gray As (R-3m), +2% uniaxial strain along [1-100]
functional: DFT-LDA
minimum optical phonon frequency ω_min at the Γ point (imaginary modes negative): 140.9 cm-1

C11H6ClO3P (P-1), at 1.5 GPa
functional: PET-MAD-S 1.6+D3(BJ) (machine-learned potential)
minimum optical phonon frequency ω_min at the Γ point (imaginary modes negative): 56.34 cm-1

tetragonal PbRuLa (P4/nmm)
functional: GGA-PBEsol
minimum optical phonon frequency ω_min at the Γ point (imaginary modes negative): 55.38 cm-1

orthorhombic CuCo5Ni2 (Cmmm)
functional: EAM (force field)
minimum optical phonon frequency ω_min at the Γ point (imaginary modes negative): 125.0 cm-1

trigonal BaSbAsO6 (P-31m)
functional: MACE-MPA-0 (machine-learned potential)
minimum optical phonon frequency ω_min at the Γ point (imaginary modes negative): 56.98 cm-1

tetragonal Au2Hf (I4/mmm), under 6 GPa
functional: r²SCAN
minimum optical phonon frequency ω_min at the Γ point (imaginary modes negative): 104.0 cm-1

WS2, sheet, -1% biaxial strain in its plane
functional: PET-OMat-S (machine-learned potential)
minimum optical phonon frequency ω_min at the Γ point (imaginary modes negative): 288.8 cm-1

RbTe (Pbam), +0.8% uniaxial strain along [100]
functional: GGA-PBEsol
minimum optical phonon frequency ω_min at the Γ point (imaginary modes negative): 18.06 cm-1

monoclinic Y3MgLi2S6 (C2/m)
functional: HSE
minimum optical phonon frequency ω_min at the Γ point (imaginary modes negative): 105.4 cm-1

rhombohedral ordered Hg0.2Cd0.8Te (R3m)
functional: DFT-LDA
minimum optical phonon frequency ω_min at the Γ point (imaginary modes negative): 18.84 cm-1

PbGe8C (R3m)
functional: MACE-MPA-0 (machine-learned potential)
minimum optical phonon frequency ω_min at the Γ point (imaginary modes negative): 27.96 cm-1

monoclinic Nb3BaO8 (P21/m)
functional: SevenNet-0 (machine-learned potential)
minimum optical phonon frequency ω_min at the Γ point (imaginary modes negative): -57.51 cm-1